DFT results

DFT (r2SCAN) run on Ba2MnO4 (Pnma) finished: average volume per atom = 17 Å³/atom
DFT-PBEsol run on Ti₄NiAg intermetallic (P4/mmm) finished: average volume per atom = 15 Å³/atom
DFT (r2SCAN) run on magnesium palladium hydride (MgPd₈H₆) (P1̄) finished: average volume per atom = 10 Å³/atom
DFT (r2SCAN) run on cobalt palladium silicide (CoPdSi) (P4/nmm) finished: average volume per atom = 13 Å³/atom